the (101) surface of monoclinic (P21/c) ZrO2, with water at a chemical potential of -1.0 eV from a free molecule's energy at 0 K, lowest termination found by r²SCAN+rVV10 (remark: not checked against measurements) => surface energy 1.94 J/m², water coverage 0 H2O per nm²